Simulation summary

## Al1 As2 Cs1 S4 Se1 in P1, temperature: 300, carriers: electrons, doping: 19
AMSET in r2SCAN with spin-orbit coupling results
μ_n at 300 K from AMSET: 7 cm²/(V s)
thermoelectric power from AMSET for 10¹⁹ electrons/cm³ at 300 K: -357 μV/K
AMSET power factor at 300 K and optimal electron doping: 9.0 μW/(cm K²)